According to HSE06, Na3AsO2S2 (Cm) has a calculated least direct gap of 4.57 eV. According to r2SCAN, CaMg2GaN3 (Cm) has a calculated least direct gap of 1.25 eV. At the r2SCAN level, zinc-blende ZnTe shows a calculated least direct gap of 1.79 eV. Experimentally, it has a band gap of 2.26 eV (bulk). According to HSE06, SrLaO2Br (Cmcm) has a calculated least direct gap of 4.49 eV, a density of 4.85 g/cm³ and an energy above competing phases of 18 meV/atom. According to HSE06, SrGaH5 (R-3c) has a calculated least direct gap of 3.96 eV. According to HSE06, SbO(AsO4) (P2_12_12_1) has a calculated least direct gap of 4.11 eV. According to HSE06, TlCaI3 (Cmcm) has a calculated least direct gap of 4.23 eV. At the HSE06 level, InSnCl3 (R-3) shows a calculated least direct gap of 3.41 eV.